Computed values

Q: What does r2SCAN+rVV10 give for UCl3F (space group C2/m)?
A: The absolute difference between majority- and minority-spin VBM energies is 1.58 eV and the fully spin-polarised energy range at the bottom of the conduction band is 0.85 eV.

Q: What does r2SCAN meta-GGA give for BeAlSiO4(OH) (space group P21/c)?
A: The G-modulus is 101 GPa, the Young's modulus of elasticity is 249 GPa, the ν is 0.24, the calculated density is 3.09 g/cm³, the B is 156 GPa and the elastic anisotropy (universal index) is 0.18.
Experiment gives BeAlSiO4(OH) (P21/c) a density of 3.1 g/cm³ (euclase, 298 K) and a bulk modulus of 159 GPa (euclase, single crystal, isothermal, pressure derivative assumed 4, static compression).

Q: What does r2SCAN meta-GGA give for AgMgPdF6 (space group C2/c)?
A: The maximum spin moment within an atomic sphere is 0.65 Bohr magnetons.

Task: estimate the r2SCAN+rVV10 result for YInTe2 (space group Amm2).
Answer: shortest In–Te distance 2.84 Å and shortest Y–In distance 3.18 Å

Task: estimate the r2SCAN + SOC result for Ba2CdO2I2 (space group C2/m).
Answer: energy separation of the spin-split valence bands 0.00 meV, VB spin-splitting coefficient α 0.00 eV Å, conduction-band spin splitting 0.00 meV and CB spin-splitting coefficient α 0.00 eV Å

Q: What does r2SCAN meta-GGA give for Mg2Ir5SiB2 (space group P4/mbm)?
A: The shortest Ir–B distance is 2.17 Å, the shortest Ir–Si distance is 2.52 Å and the shortest Mg–B distance is 2.63 Å.

Q: What does r2SCAN meta-GGA give for CaZnAl2 (space group Cmcm)?
A: The ρλ product along the least favorable axis is 44.9 ×10⁻¹⁶ Ω m².

Task: estimate the r2SCAN+rVV10 result for C22H30MnN12O8 (space group P-1).
Answer: DOS effective mass m_d* of the conduction band 11 m0, effective density of states in the conduction band at 300 K 8.6e+20 cm⁻³, ΔE to next CB (same spin) 0.00 eV, energy distance to the bottom of the conduction band of opposite spin 0.01 eV, hole DOS mass m_dh 11 m0 and effective density of states at the valence band edge at 300 K 8.6e+20 cm⁻³

Q: What does r2SCAN meta-GGA give for ZrCo4Pt (space group F-43m)?
A: The calculated density is 11 g/cm³.

Q: What does r2SCAN meta-GGA give for Sr2Ag7Sn (space group P-4m2)?
A: The formation energy per atom is -0.2 eV atom⁻¹.

Q: What does r2SCAN meta-GGA give for LaY2ZrN4 (space group P2/m)?
A: The real part of the dielectric function at 633 nm is 3.8 and the absorptive part ε_2 of the complex permittivity for 633 nm light is 0.90.

Task: estimate the r2SCAN+rVV10 shifted to the HSE06 gap result for Rb2YNpS4 (space group P2/m).
Answer: n(0) 2.20, optical dielectric constant 4.84, refractive index at 589 nm 2.49, Δn(λ → ∞) 0.200, birefringence (λ = 589 nm) 0.559 and direct absorption edge (α = 1 μm⁻¹) 2.12 eV

Task: estimate the r2SCAN meta-GGA result for PtAsS (space group Pca21).
Answer: shortest As–S distance 2.30 Å and shortest Pt–S distance 2.46 Å

Q: What does r2SCAN meta-GGA give for YSc2Cu9 (space group R-3m)?
A: The mean imaginary part of the interband dielectric function from 800 to 2500 nm is 45.

Task: estimate the r2SCAN+rVV10 shifted to the HSE06 gap result for C11H10N2O5 (space group P-1).
Answer: n(0) 1.75, optical dielectric constant 3.06, refractive index at 589 nm 1.80, Δn(λ → ∞) 0.286, birefringence (λ = 589 nm) 0.334 and V_d 20

Task: estimate the r2SCAN+U+rVV10 result for KTl2WCl8 (space group P2/m).
Answer: K 3p electron count per atom (filled states) 6.0, band center ε_3p − E_VBM of occupied K states -12.29 eV, Tl 6s electron count per atom (filled states) 1.9, band center ε_6s − E_VBM of occupied Tl states -3.30 eV, Tl 6p electron count per atom (filled states) 0.8 and W 5d electron count per atom (filled states) 4.2